- Pb₅SnS₄Se₂ (space group P3̄m1, #164), +1.2% biaxial strain in the (11-20) plane: r2SCAN volume 27.6 Å³ per atom